| Formula | System | Functional | Isotropic ¹⁷O hyperfine coupling a [MHz] | Axial ¹⁷O hyperfine coupling b (A∥ = a + 2b) [MHz] | Quadrupole coupling eQVzz/h of ¹⁷O [MHz] | Field-gradient asymmetry η | Net spin on the atom (in its Voronoi cell) [electrons] | Net s spin on the atom (in its PAW sphere) [electrons] |
|---|---|---|---|---|---|---|---|---|
| beta-trisilicon tetranitride | Al_Si–Oᵢ pair, charge 0, spin 1/2, about C1 symmetry, nucleus: O with 1 N at 1.44 Å and 1 Al at 1.99 Å, part of the defect and with the most spin | HSE | -42.9 | -81.6 | 14.5 | 0.89 | 0.468 | 0.008 |